Ni(iPr-dad)2 adsorbed on Ni/Si-terminated NiSi(111) precovered with 2.6 Si per nm², 1.54 nm² cell, iPr-dad: 1,4-diisopropyl-1,4-diazabutadiene
functional: optB88-vdW//rev-vdW-DF2
remark: the same calculation in rev-vdW-DF2 missed its lab check on clean surfaces
adsorption energy (negative if bound): -2.08 eV